* half-Heusler HfPdSn, at a pressure of 0.5 GPa: PBEsol+SOC theoretical E_g 0.39 eV
* tetragonal Sr2AlBiO6 (I4/m, No. 87): r2SCAN+D3(BJ) ΔE_f -2.55 eV per atom
* orthorhombic ordered TiSi0.5Ge0.5 (Cmmm, No. 65): rSCAN atomic volume 15.2 Å3/atom
* rhombohedral Zr2GaN (R3m, No. 160): vdW-DF2 N(E) within ~0.2 eV of E_F 0.441 states/eV per atom, mean carrier speed at the Fermi energy 3.963 10⁵ m/s